Simulation summary

At the TPSS level, HgPbSn4Se6 (C2/m) shows a N(E) within ~0.4 eV of EF of 0.219 states/eV per atom.

According to MS-PBEl, AlNiCoTi (P4222) has a cell volume per atom of 12.4 Å3/atom.

At the DFT (r2SCAN) level, Zn2Ge (Fm-3m) shows a heat of formation of 0.08 eV per atom.

According to DFT (PBEsol), Ti2WHfSi4 (Pmm2) has a N(E) within ~0.2 eV of EF of 0.473 states/eV per atom.